Simulation summary

With r²SCAN+rVV10, we obtain for the reaction OH(surface) + 1/2 Cl2(g) → Cl(surface) + 1/2 O2(g) + 1/2 H2(g) on amorphous HfO2 with an initial OH coverage of 6.7 nm⁻², after substitution of 5.0 OH/nm² by Cl (in-plane supercell area: 1.20 nm2) (remark: not checked against measurements; a rebuilt layer, which a real surface needn't reach; one patch of a glass that a learned potential made) a mean reaction energy between zero coverage and this coverage of 1.27 eV.

With r²SCAN+rVV10, we obtain for the reaction F(g) → F(surface) on Al(100) surface carrying 3.1 adsorbed fluorine atoms per nm², with no termination before adsorption (in-plane supercell area: 1.27 nm2) (remark: this method missed its lab check; a rebuilt layer, which a real surface needn't reach) a mean reaction energy between zero coverage and this coverage of -5.51 eV.